First-principles data

rev-vdW-DF2//r²SCAN+rVV10 run on α-cristobalite SiO2(101) with 4.9 single silanols per nm², reaction O-Hf(NEtMe)3* + AcOH → O-Hf(NEtMe)2(OAc)* + HNEtMe (co-reactant's ligand exchange; following O-H* + Hf(NEtMe)4 → O-Hf(NEtMe)3* + HNEtMe; the grafted Hf is bonded to one O and one OH of the surface), 1.63 nm² cell (remark: not checked against measurements; includes a rearrangement after desorption; other bonds change too) finished: desorption energy of the gaseous product = -0.20 eV
HSE06-D3(BJ)//r²SCAN+rVV10 run on amorphous Si3N4 with NH2 and NH surface densities of 4.3 and 4.3 nm⁻², etch step (*N)2(*NH)Si(NH2) + HF(g) + NH3(g) → (*N)(*NH)SiF(NH2) + *NH + NH3(g) (HF breaking the Si-N back bond (to *N), with NH3 as the proton's relay), at the Si atom initially coordinated to four N atoms at 1.71, 1.71, 1.81 and 1.85 Å, breaking the 1.81 Å bond, 1.16 nm² supercell (remark: not checked against measurements; a better way to the gas may need less; its edge-sharing tetrahedra may be unusually reactive; one patch of a glass that a learned potential made; one site of one small amorphous model; the surface is metastable, as it has a lower form) finished: desorption energy of the gaseous product = 0.57 eV